Formula & System & Functional & Remark & Result \\
\hline
0.5 ML O(3-fold hollow)/Mo(110)-(2×1) & C atom (bonded to 2 H and 2 C; one of 2 alike) of intact adsorbed (benzene)(1,3-cyclohexadiene)ruthenium, adsorbed at a surface density of 0.89 × 10¹⁴ per cm² & r2SCAN+rVV10 & partly dissociated, with a bond stretched by over 18%; at best metastable, as a reacted form is lower & shortest bond length C-H 1.09 Å; longest bond length C-H 1.10 Å; shortest bond length C-C 1.52 Å; longest bond length C-C 1.54 Å; height above the adsorbate-free surface's top heavy atom 4.4 Å \\
amorphous HfO2 with 6.7 OH per nm² & C atom (bonded to 3 H and Al, and to Hf of the surface) of intact adsorbed AlMe3, coverage 0.84 per nm² & r2SCAN+rVV10 & one small patch, and a learned potential made the glass; a bond of the surface opens & shortest bond length C-H 1.09 Å; longest bond length C-H 1.10 Å; bond length C-Al 2.07 Å; bond length C-Hf (to the surface) 2.71 Å; height above the adsorbate-free surface's top heavy atom 1.0 Å \\